Simulation summary

Crystal & Space group & Case & Functional & Result \\
\hline
CaH2CdO2Cl2 & #156 & - & DFT (LDA) & calculated widest gap near the Fermi level 2.984 eV; calculated gap between filled and empty levels 2.984 eV \\
germanium-III & - & substitutional Cd (Cd_Ge) (site 1 of 2), 1 in every 48 substituted & DFT-r2SCAN & substitution energy 1.55 eV \\
Sn3CaSe4 & #221 & - & PET-MAD-S 1.6 (machine-learned potential) & elastic Debye temperature 245.6 K \\
W2Ti2CN & #119 & (100) face, thickness t = 8.4 Å & DFT-HSE06 & work function 3.89 eV \\